Calculated properties

compound; space group; theory; result
TiPd2Al3; P4/mmm, tetragonal; r²SCAN; "modulus of elasticity in shear 64.9 GPa; Young's modulus E 170 GPa; Poisson's ratio 0.31; crystallographic density Dx 6.36 g/cm3; modulus of hydrostatic compression 149 GPa; universal anisotropy 1.7"
MgNi9In2; R-3m, rhombohedral; r²SCAN; "distance between nearest nickel atoms 2.37 Å; NN Ni–In separation 2.73 Å; NN Mg–Ni separation 2.76 Å"
Pt6CuZn3; P21/m; r²SCAN; "mean Bader charge on platinum atoms -0.42 e; mean Bader charge on copper atoms 0.38 e; mean Bader charge on zinc atoms 0.71 e"
ZrPt6Zn5; Cmmm; r²SCAN; "plasma frequency ωp 4.92 eV; r.m.s. Fermi speed 8.08 ×10⁵ m/s; resistivity–mean free path product (ρλ) 17.1 ×10⁻¹⁶ Ω m²; minimum plasma frequency 3.21 eV; plasma frequency along the direction where it is highest 6.35 eV; resistivity–mean free path product along the best axis 10.3 ×10⁻¹⁶ Ω m²"
Pd8SnAs2; C2/m, monoclinic; r²SCAN; "NN Pd–As separation 2.42 Å; NN Pd–Sn separation 2.66 Å"
K3Ca2TcO6; C2/m, monoclinic; HSE; calculated minimum vertical gap between the valence and conduction bands 1.77 eV
Ca3Hg2; P4/mbm, tetragonal; r²SCAN; "reflectance at 450 nm 74 %; reflectance at 550 nm 74 %; reflectance at 633 nm 76 %; reflectance at 650 nm 76 %"
Re3Ge7; Cmcm; r²SCAN; formation energy per atom 0.03 eV/atom
K2Li4SbP; Pmm2, orthorhombic; r²SCAN shifted to the HSE06 gap; "refractive index n (λ → ∞) 2.41; high-frequency relative permittivity 5.82; refractive index at a wavelength of 589 nm 2.84; double refraction at long wavelengths 0.057; 589 nm birefringence 0.281; direct absorption edge (α = 1 μm⁻¹) 2.10 eV"
Na2AlSi3O8(OH); P-1; r²SCAN; "band gap pressure coefficient 72.4 meV/GPa; calculated volume deformation potential of the band gap aV -3.87 eV; calculated hydrostatic deformation potential of the lowest direct gap (dE/d ln V) -3.98 eV; modulus of hydrostatic compression 53.4 GPa"
CaAg2Si2; P4/nmm, tetragonal; r²SCAN; "unscreened Drude plasma energy 5.40 eV; lowest bare plasma energy over all polarisations 4.97 eV; first (lowest) plasmon energy 13.17 eV; −ε′/ε″ (633 nm) 1.1; solar absorptance of an opaque sample 36 %; luminous transmittance T_lum for a 10 nm thin film 50 %"
CrNi15Sb4; P4/mmm, tetragonal; r²SCAN; DOS at the Fermi level 0.75 per eV per atom
Mg2Mn3O8; P6_3mc, hexagonal; r²SCAN+U; "width of the fully spin-polarized energy window below the VBM 0.35 eV; E_CBM(opposite spin) − E_CBM 0.63 eV"
ZnGa2Te2S2; C2, monoclinic; r²SCAN+rVV10; "44 component of the elastic stiffness tensor in Voigt notation 35.9 GPa; 55 component of the elastic stiffness tensor in Voigt notation 17.1 GPa; 66 component of the elastic stiffness tensor in Voigt notation 32.6 GPa; 15 component of the elastic stiffness tensor in Voigt notation -2.5 GPa; 25 component of the elastic stiffness tensor in Voigt notation -0.3 GPa; 35 component of the elastic stiffness tensor in Voigt notation 0.2 GPa"
PrNiGa2; Cmmm, orthorhombic; r²SCAN; "reflectance at 450 nm 38 %; reflectance at 550 nm 45 %; reflectance at 633 nm 48 %; reflectance at 650 nm 50 %"
Y2RhIrB2N2; P-4m2, tetragonal; r²SCAN; "DOS(EF) (with SOC) 0.19 per eV per atom; spin-orbit-corrected cohesive energy E_coh 6.52 eV/atom"
Tl3TiF6; Immm; r²SCAN+U; "effective DOS Nv (T = 300 K) 1.4e+21 cm^-3; splitting between the top valence band and the next same-spin band 2.80 eV; separation of the valence-band edges of the two spin channels 2.88 eV"
CsKReS4; P2_1/m, monoclinic; r²SCAN+rVV10; DOS at the Fermi level 0.43 per eV per atom
PrPmV2O8; I-4m2, tetragonal; r²SCAN shifted to the HSE06 gap; "no(589 nm) 1.99; refractive index along the c axis at 589 nm 2.17"
KCaMnCl6; C2/c, monoclinic; r²SCAN+U+rVV10; "electric field gradient (EFG) Vzz at potassium nuclei -1.31 ×10²¹ V/m²; EFG asymmetry (K) 0.26; K quadrupolar coupling constant CQ (absolute value) 1.90 MHz; K NQR frequency ν_NQR (highest line) 0.963 MHz; electric field gradient (EFG) Vzz at calcium nuclei 1.93 ×10²¹ V/m²; EFG asymmetry (Ca) 0.33"
CaCd4O5; I4/m, tetragonal; r²SCAN; "in-plane (ab) hole effective mass 2.5 m0; hole effective mass along the c axis 0.74 m0"
NiPd12Au6; R-3, rhombohedral; r²SCAN; "NN Ni–Pd separation 2.73 Å; distance between nearest palladium atoms 2.73 Å; NN Pd–Au separation 2.79 Å"
ErGa2; P6/mmm, hexagonal; r²SCAN; "mean Bader charge on erbium atoms 1.57 e; mean Bader charge on gallium atoms -0.78 e"
BaW2P2; I4/mmm, tetragonal; r²SCAN; DOS at the Fermi level 0.43 per eV per atom